Computed values

Formula & Case & Theory & Remark & Result \\
\hline
amorphous ternary oxide containing indium and zinc in a mole ratio of 5 to 1 & In atom (bonded to 6 O at 2.13 to 2.43 Å), non-defective cell, melt-quench realization 7 & LAK on r2SCAN geometries & such values missed their lab check, which had only other elements; a learned potential made the glass & ¹¹⁵In C_Q 175 MHz \\
amorphous In-Ga-Zn oxide (In:Ga:Zn = 5:1:6) & In atom (bonded to 5 O at 2.03 to 2.50 Å), defect-free, quenched sample 6 & LAK on r2SCAN geometries & such values missed their lab check, which had only other elements; a learned potential made the glass & ¹¹⁵In C_Q 282 MHz \\
amorphous ternary oxide containing indium and gallium in a mole ratio of 1 to 1 & In atom (bonded to 4 O; 3.42 Å from the defect) at an O vacancy holding one H (charge +1; as H on metal; the missing O was bonded to 1 In and 2 Ga; nearest metals Ga at 1.9 Å, In at 2.3 Å, Ga at 2.8 Å, In at 3.5 Å and In at 3.6 Å) & HSE06 on r2SCAN geometries & such values missed their lab check, which had only other elements; a learned potential made the glass & ¹¹⁵In C_Q 370 MHz \\
non-crystalline In–Ga–Zn oxide with [In]:[Ga]:[Zn] = 1:3:2 & In atom (with a share of the trapped electrons; neighbours O at 2.13, 2.17 and 2.17 Å; nearest metal In at 2.90 Å; 3.88 Å from the defect) at interstitial H (charge -1; as a hydroxyl; nearest metals Zn at 2.6 Å, Zn at 2.7 Å, Ga at 2.7 Å, In at 2.8 Å and Ga at 2.9 Å) & HSE06 on r2SCAN geometries & such values missed their lab check, which had only other elements; a learned potential made the glass; metals trap two of the electrons, and in HSE06 such forms are almost never as stable as charge +1 & ¹¹⁵In C_Q -309 MHz; asymmetry η$_{Q}$ of the quadrupole coupling tensor 0.40 \\
amorphous In-Ga-Zn oxide (In:Ga:Zn = 1:4:1) & In atom (bonded to 6 O; 3.93 Å from the defect) at an O vacancy holding one H (charge -1; as H on metal; the missing O was bonded to 2 Ga; nearest metals Ga at 1.9 Å, Ga at 2.3 Å, Zn at 2.6 Å, Ga at 2.9 Å and Zn at 3.0 Å) & r²SCAN & such values missed their lab check, which had only other elements; a learned potential made the glass; metals trap two of the electrons, and in HSE06 such forms are almost never as stable as charge +1 & ¹¹⁵In C_Q 97 MHz; asymmetry η$_{Q}$ of the quadrupole coupling tensor 0.41 \\
amorphous In-Ga-Zn oxide (In:Ga:Zn = 1:2:1) & In atom (bonded to 5 O at 2.01 to 2.27 Å), defect-free, quenched sample 6 & LAK on r2SCAN geometries & such values missed their lab check, which had only other elements; a learned potential made the glass & ¹¹⁵In C_Q -151 MHz \\
amorphous ternary oxide containing indium and gallium in a mole ratio of 3 to 1 & In atom (bonded to 6 O; to 5 O without the defect; 3.27 Å from the defect) at interstitial H (charge -1; as H on metal; nearest metals Ga at 1.6 Å, In at 2.4 Å, In at 3.1 Å, In at 3.3 Å and Ga at 3.6 Å) & LAK on r2SCAN geometries & such values missed their lab check, which had only other elements; a learned potential made the glass; usually not the lowest form at this charge; includes a lasting rearrangement of the glass & ¹¹⁵In C_Q 274 MHz \\
amorphous ternary oxide containing indium and gallium in a mole ratio of 2 to 1 & In atom (bonded to 6 O; 2.44 Å from the defect) at interstitial H (charge +1; as a hydroxyl; nearest metals Ga at 2.3 Å, In at 2.4 Å, Ga at 2.6 Å, In at 3.0 Å and In at 3.4 Å) & LAK on r2SCAN geometries & such values missed their lab check, which had only other elements; a learned potential made the glass & ¹¹⁵In C_Q -264 MHz \\